DFT results

Y3GaN (Pm-3m, #221), neutral Vac_N defect, N-rich by PBEsol → formation energy 4.71 eV
NaScSi2O6 pyroxene, neutral Vac_O defect, O-rich by r2SCAN → formation energy 6.13 eV
CuGeAsTe (Pca21), neutral Te vacancy, Te-rich by r2SCAN → formation energy 1.64 eV
V4SiC3 (P63/mmc, #194), neutral Va_C defect, C-rich by r2SCAN → formation energy -0.29 eV
Hf4GaN2 (Cmcm, #63), neutral Vac_N defect, N-rich by r2SCAN → formation energy 4.11 eV
Zn2Al2S5 (P21, #4), neutral Vac_Zn defect, Zn-rich by r2SCAN → formation energy 4.37 eV
TiNiIr2 (P4/mmm, #123), neutral Vac_Ti defect, Ti-rich by r2SCAN → formation energy 4.94 eV
MgAu14In (Amm2, #38), neutral Vac_In defect, In-rich by r2SCAN → formation energy 1.01 eV
orthorhombic CaZrO3, neutral Vac_O defect, O-rich by r2SCAN → formation energy 7.15 eV
wurtzite-stannite Cu2ZnGeS4 (Pmn21), neutral Cu vacancy, Cu-rich by r2SCAN → formation energy 0.53 eV
Ru2MnGe (Fm-3m), neutral Mn vacancy, Mn-rich by r2SCAN → formation energy 1.96 eV
Ti2CN (P4/mmm), neutral N vacancy, N-rich by r2SCAN → formation energy 3.05 eV
LiNdGeO4 (Pbcn, #60), neutral Vac_O defect, O-rich by HSE06 → formation energy 4.17 eV
ScAsS (P4/nmm, #129), neutral Vac_As defect, As-rich by r2SCAN+rVV10 → formation energy 0.12 eV
AgSc5S8 (C2/m), neutral Sc vacancy, Sc-rich by r2SCAN → formation energy 5.67 eV
Sc5Ti3N8 (R-3m, #166), neutral Vac_N defect, N-rich by r2SCAN → formation energy 3.69 eV